First-principles data

tetragonal HfO2, at p = 10 GPa by PBE (remark: doubtful) => lowest zone-centre optic mode frequency (negative when imaginary) 109.7 cm⁻¹
trigonal ZrWC (P3m1) by PBEsol => lowest zone-centre optic mode frequency (negative when imaginary) 132.4 cm⁻¹